Computed values

Q: What does DFT-r2SCAN give for the (211) surface of Ta3Co in Pm-3n?
A: The work function φ is 4.04 eV.

Task: estimate the DFT-r2SCAN result for the (100) surface of Ca3Tl2Ge3 in Pnma.
Answer: work function φ 3.64 eV

Task: estimate the DFT-r2SCAN result for the (11-21) surface plane of trigonal Hf6CO2 in P-31m.
Answer: work function φ 3.68 eV

Task: estimate the DFT-r2SCAN result for the (01-18) surface plane of rhombohedral Ti2ZrC2 in R-3m.
Answer: work function φ 3.47 eV

Task: estimate the DFT-r2SCAN result for the (101) surface of Ca2Pt4Zn3 in Cmce.
Answer: work function φ 4.00 eV

Task: estimate the DFT-r2SCAN result for the (100) surface of HoNi2Al5 in Immm (no spin).
Answer: work function φ 4.48 eV

Q: What does DFT-r2SCAN give for the (111) surface plane of Cu3Au-type SnPt3?
A: The work function φ is 5.20 eV.

Q: What does DFT-r2SCAN give for the (211) surface plane of cubic Pd3Hf in Pm-3m?
A: The work function φ is 4.40 eV.

Q: What does DFT-r2SCAN give for the (103) surface of Ag6Au3Cd2 in P-1?
A: The work function φ is 4.55 eV.

Q: What does DFT-r2SCAN give for the (221) surface of ScNi2Al in Fm-3m (no spin)?
A: The work function φ is 3.60 eV.

Task: estimate the DFT-r2SCAN result for the (111) surface of Ba2PdGe3 in Fmmm.
Answer: work function φ 3.08 eV

Task: estimate the DFT-r2SCAN result for the (10-11) surface plane of hexagonal InZr2N in P63/mmc.
Answer: work function φ 3.81 eV

Q: What does DFT-PBEsol give for the (10-11) surface plane of trigonal Hf2YN3 in P-3m1?
A: The work function φ is 2.42 eV.

Task: estimate the DFT-r2SCAN result for the (013) surface plane of orthorhombic AlMgSi in Pnma.
Answer: work function φ 3.84 eV

Task: estimate the DFT-r2SCAN result for the (112) surface plane of monoclinic Pd4Ni3 in C2/m.
Answer: work function φ 4.79 eV

Q: What does r2SCAN+rVV10 give for the (013) surface plane of orthorhombic In3Hg8K3 in Immm?
A: The work function φ is 3.09 eV.

Q: What does DFT-r2SCAN give for the (20-25) surface of Ti2NbMo2 in R-3m?
A: The work function φ is 3.57 eV.

Task: estimate the DFT-r2SCAN result for the (111) surface of FeAu in P4/mmm.
Answer: work function φ 4.49 eV

Q: What does DFT-r2SCAN give for the (301) surface of Zr4TaAl3 in I4/mcm?
A: The work function φ is 3.78 eV.

Q: What does DFT-r2SCAN give for the (01-1) surface of Cu5Au4Al in P-1?
A: The work function φ is 4.67 eV.

Q: What does r2SCAN+rVV10 give for the (001) surface plane of tetragonal Nb2Se in P4/nmm?
A: The work function φ is 4.06 eV.

Task: estimate the DFT-r2SCAN result for the (104) surface plane of tetragonal SnHg3Mg4 in P4/mmm.
Answer: work function φ 3.95 eV

Task: estimate the DFT-r2SCAN result for the (111) surface of GdHfRh2 in Fm-3m.
Answer: work function φ 3.60 eV

Task: estimate the DFT-r2SCAN result for the (001) surface plane of monoclinic V2Zr2C3 in C2/m.
Answer: work function φ 3.95 eV